Compound; System; Method; Remark; Harmonic wavenumber of the band's lowest mode [cm-1]; Harmonic wavenumber of the band's highest mode [cm-1]
amorphous SiO2 surface with 4.1 OH groups per nm²; "band of the O-H stretch of hydrogen-bonded OH bonded to Si (the higher in wavenumber of 2 such; 2 modes per cell) at the reacting site after the step O-SiHCl2* + H2O → O-SiHCl(OH)* + HCl (earlier: SiHCl3 binds at O-H and loses Cl as HCl), cell covering 1.5 square nanometres"; r2SCAN+rVV10; "such values missed their lab check in r2SCAN+rVV10; one small patch, and a learned potential made the glass; the product may have lower forms"; 3462; 3475